Task: estimate the SevenNet-l3i5 (machine-learned potential) result for Zr2V2C3N in R-3m, no. 166.
Answer: volume 10.9 Å³/atom

Task: estimate the DFT-HSE06 result for Ta2TiSiC4 in P3m1, no. 156.
Answer: volume 12.8 Å³/atom